First-principles data

Ag3TiAl4 [#123], with the lattice vectors of Ag3CoAl4 / optB86b-vdW / D(E) averaged from about 0.2 eV below to about 0.2 eV above EF: 0.310 states/eV per atom
PdAuCuIn [#47] / TPSS / D(E) averaged from about 0.2 eV below to about 0.2 eV above EF: 0.366 states/eV per atom / average Fermi velocity: 7.641 10⁵ m/s
Ag2Cu [#129] / OFR2 / D(E) averaged from about 0.2 eV below to about 0.2 eV above EF: 0.278 states/eV per atom
Mg2CoSn [#194], uniaxial [11-20] strain of -1% / HSE / D(E) averaged from about 0.2 eV below to about 0.2 eV above EF: 0.382 states/eV per atom / strain energy: 0.395 meV/atom / uniaxial tensile stress (negative in compression): -0.841 GPa
MnCo [#51], at 4 gigapascals / HSE / D(E) averaged from about 0.2 eV below to about 0.2 eV above EF: 0.425 states/eV per atom / average Fermi velocity: 5.800 10⁵ m/s
SrMgPdGe2 [#119] / LDA / D(E) averaged from about 0.2 eV below to about 0.2 eV above EF: 0.345 states/eV per atom
Mg2Sc2Pt3 [#166] / GGA-PBEsol / D(E) averaged from about 0.2 eV below to about 0.2 eV above EF: 0.534 states/eV per atom / Hill shear modulus: 42.28 GPa / Young's modulus (Voigt–Reuss–Hill average): 112.3 GPa / stiffness matrix element C11: 180.2 GPa / stiffness matrix element C12: 94.56 GPa / stiffness matrix element C13: 70.96 GPa
YPt5 [#216] / WC / D(E) averaged from about 0.2 eV below to about 0.2 eV above EF: 0.898 states/eV per atom
Pt2CdCu [#123] / GGA-PBEsol / D(E) averaged from about 0.2 eV below to about 0.2 eV above EF: 0.411 states/eV per atom / average Fermi velocity: 7.233 10⁵ m/s / Hill shear modulus: 61.21 GPa / Young's modulus (Voigt–Reuss–Hill average): 166.2 GPa / stiffness matrix element C11: 285.3 GPa / stiffness matrix element C12: 125.9 GPa
WVS3Se [#156] / HSE06+D3(BJ) / D(E) averaged from about 0.2 eV below to about 0.2 eV above EF: 0.069 states/eV per atom / electron spin polarization in an energy window around EF: 19.54 % / highest spin moment of any atom: 1.054 μ_B
MnRuCoAl [#216] / GGA-PBEsol / D(E) averaged from about 0.2 eV below to about 0.2 eV above EF: 0.916 states/eV per atom / average Fermi velocity: 1.250 10⁵ m/s / electron spin polarization in an energy window around EF: 94.95 % / Hill shear modulus: 90.02 GPa / Young's modulus (Voigt–Reuss–Hill average): 238.3 GPa / stiffness matrix element C11: 277.1 GPa
La2TaNb3Co4 [#21] / optB86b-vdW / D(E) averaged from about 0.2 eV below to about 0.2 eV above EF: 0.676 states/eV per atom
Zr2N [#166] / r²SCAN / D(E) averaged from about 0.2 eV below to about 0.2 eV above EF: 0.697 states/eV per atom / average Fermi velocity: 4.017 10⁵ m/s / stiffness matrix element C11: 284.1 GPa / stiffness matrix element C12: 95.48 GPa / stiffness matrix element C13: 83.79 GPa / stiffness matrix element C33: 279.9 GPa
Mn2Co3Tl [#65], with the lattice vectors of Mn2Co3Al / HISS / D(E) averaged from about 0.2 eV below to about 0.2 eV above EF: 0.273 states/eV per atom / electron spin polarization in an energy window around EF: -17.13 % / highest spin moment of any atom: 4.156 μ_B
Pt3GeSi2 [#21], with the lattice vectors of Pt3PdSi2 / AM05 / D(E) averaged from about 0.2 eV below to about 0.2 eV above EF: 0.339 states/eV per atom
Sc3IrGa2Al3 [#189] / GGA-PBEsol / D(E) averaged from about 0.2 eV below to about 0.2 eV above EF: 0.369 states/eV per atom / Hill shear modulus: 75.36 GPa / Young's modulus (Voigt–Reuss–Hill average): 184.1 GPa / stiffness matrix element C11: 191.4 GPa / stiffness matrix element C12: 54.28 GPa / stiffness matrix element C13: 75.40 GPa
delafossite PdCoO2 / HSEsol+SOC / D(E) averaged from about 0.2 eV below to about 0.2 eV above EF: 0.073 states/eV per atom
ReB [#62] / GGA-PBEsol / D(E) averaged from about 0.2 eV below to about 0.2 eV above EF: 0.501 states/eV per atom
MgCd2SnO4 [R3m], on the lattice of MgCd2ZnO4 / LDA+U / D(E) averaged from about 0.2 eV below to about 0.2 eV above EF: 0.162 states/eV per atom
Mn2CoGe [#216], sheared by +3% between the [110] and [001] axes / GGA-PBEsol (remark: doubtful) / D(E) averaged from about 0.2 eV below to about 0.2 eV above EF: 0.829 states/eV per atom / average Fermi velocity: 1.250 10⁵ m/s / electron spin polarization in an energy window around EF: 97.18 % / highest spin moment of any atom: 2.626 μ_B / strain energy: 4.584 meV/atom / τ: 4.375 GPa
Nb3Mo2 [I4/mmm] / HSE / D(E) averaged from about 0.2 eV below to about 0.2 eV above EF: 0.625 states/eV per atom
Mn2AlGe [I4mm] / LDA / D(E) averaged from about 0.2 eV below to about 0.2 eV above EF: 0.618 states/eV per atom / average Fermi velocity: 2.085 10⁵ m/s
IrRh2Al3 [Cmmm] / vdW-DF3-opt2 / D(E) averaged from about 0.2 eV below to about 0.2 eV above EF: 0.350 states/eV per atom
GaSb [#166], uniaxially strained by +2% along [0001], zero transverse strain / GGA-PBEsol / D(E) averaged from about 0.2 eV below to about 0.2 eV above EF: 0.060 states/eV per atom / strain energy: 3.522 meV/atom / uniaxial tensile stress (negative in compression): 1.920 GPa
CaMgIn [#129], at 4 gigapascals / HSE / D(E) averaged from about 0.2 eV below to about 0.2 eV above EF: 0.392 states/eV per atom
LaRu2Al2 [I4/mmm], on the lattice of LaRu2Ga2 / r²SCAN / D(E) averaged from about 0.2 eV below to about 0.2 eV above EF: 0.529 states/eV per atom / direction-averaged ωp: 3.829 eV / unscreened plasma energy in the basal plane: 3.264 eV / intraband plasma energy for polarisation parallel to the c axis: 4.761 eV / direction-averaged ρλ: 15.56 10⁻¹⁶ Ω m² / resistivity–mean free path product in the basal plane: 21.93 10⁻¹⁶ Ω m²
SrMgAg2In2 [#164], sheared by +4.5% between the [1-100] and [0001] axes / LDA (VWN) / D(E) averaged from about 0.2 eV below to about 0.2 eV above EF: 0.430 states/eV per atom
CoAgSn4 [#123], with the lattice vectors of CoCuSn4 / HSE03 / D(E) averaged from about 0.2 eV below to about 0.2 eV above EF: 0.353 states/eV per atom
Ta5V2 [#166] / r²SCAN / D(E) averaged from about 0.2 eV below to about 0.2 eV above EF: 1.434 states/eV per atom
ZrTaVSi6 [#3] / SCAN+rVV10 / D(E) averaged from about 0.2 eV below to about 0.2 eV above EF: 0.254 states/eV per atom
Cr2AlB [P63/mmc], -0.8% uniaxial strain along [11-20] / HSE / D(E) averaged from about 0.2 eV below to about 0.2 eV above EF: 0.175 states/eV per atom / strain energy: -0.011 meV/atom / uniaxial tensile stress (negative in compression): -0.785 GPa
HfTa3Rh4 [#8], ε_biax = +1.6% in the (001) plane, all other strains zero / HSE / D(E) averaged from about 0.2 eV below to about 0.2 eV above EF: 0.519 states/eV per atom